Simulation summary

[transition-state theory on rev-vdW-DF2//r²SCAN+rVV10] bare TiN(100), MoCl5 adsorbed on a full inhibitor layer of isopropanol (bound by iPrOH → C3H7O* + ½ H2; 5.0 per nm²), 1.78 nm² cell (remark: not checked against measurements; each molecule is taken to wait as the bound ion; the adsorbed precursor is ionized, so this holds only at about one per cell; with estimated vibrations): Arrhenius activation energy of molecular desorption (400 °C) = 1.53 eV, log10 of the rate constant of molecular desorption in s⁻¹ (250 °C) = 2.1, log10 of the rate constant of molecular desorption in s⁻¹ (400 °C) = 5.4, log10 of the rate constant of molecular desorption in s⁻¹ (550 °C) = 7.5
[optB88-vdW//r²SCAN+rVV10] clean Cu(111) surface, (1-ethyl-1,4-cyclohexadiene)(ethylbenzene)ruthenium adsorbed on a full inhibitor layer of 3-hexyne (bound by hexyne → C6H9* + ½ H2; 2.7 per nm²), less one molecule per cell,, 1.48 nm² supercell (remark: not checked against measurements): molecular adsorption energy (negative if bound) = -1.27 eV
[RPBE//r²SCAN+rVV10] Ru(0001) with O adatoms occupying 25% of the hcp hollow sites in a (2×2) array, reaction Hf(NMe2)4 → Hf(NMe2)3* + NMe2* (Hf(NMe2)4 = tetrakis(dimethylamido)hafnium), 1.01 nm² supercell (remark: r2SCAN+rVV10 missed its lab check on barriers; an approximate top, which may be no true saddle; crowded by its periodic images; the saddle may be that of another motion): activation barrier (from the adsorbed state) = 0.15 eV, transition-state energy (relative to the separated reactants) = 0.94 eV
[transition-state theory on r²SCAN+rVV10] a-HfO2 with a surface OH coverage of 6.7 per nm², methoxo(methyl)bis(methylcyclopentadienyl)hafnium adsorbed on a full inhibitor layer of ethanol (bound by EtOH + OH* → C2H5O* + H2O; 5.9 per nm²), 1.19 nm² surface unit cell, gas-phase pressure of 10 Pa (remark: not checked against measurements; one patch of a glass that a learned potential made; with estimated vibrations): log10 of the equilibrium fractional coverage by the intact molecule, ignoring reactions (250 °C) = -7.7
[transition-state theory on optB88-vdW//r²SCAN+rVV10] bare W(110), MoO2Cl2 adsorbed on a full inhibitor layer of butanethiol (bound by BuSH → C4H9S* + ½ H2; 6.1 per nm²), less one molecule per cell,, 1.48 nm² cell, gas at 10 Pa (remark: not checked against measurements; it binds more strongly between the inhibitors; the adsorbed precursor is ionized, so this holds only at about one per cell; the reference layer relaxed to a lower form; with estimated vibrations): log10 of the equilibrium fractional coverage by the intact molecule, ignoring reactions (400 °C) = -5.3
[transition-state theory on ωB97M-V//r²SCAN+rVV10] low-cristobalite SiO2(101) carrying 4.9 single (non-geminal) silanols per nm², reaction Ru(tmm)(CO)3 → Ru(tmm)(CO)2* + CO (Ru(tmm)(CO)3 = tricarbonyl(trimethylenemethane)ruthenium) at a full inhibitor layer of (dimethylamino)trimethylsilane (bound by SiMe3(NMe2) + H* → SiC3H9* + C2H7N; 2.5 per nm²), less one molecule per cell,, 1.63 nm² surface unit cell, gas-phase pressure of 10 Pa (remark: not checked against measurements; with estimated vibrations): log10 of the net rate per site in s⁻¹, ignoring competing reactions (150 °C) = -12.4, log10 of the net rate per site in s⁻¹, ignoring competing reactions (250 °C) = -10.0, log10 of the net rate per site in s⁻¹, ignoring competing reactions (350 °C) = -8.4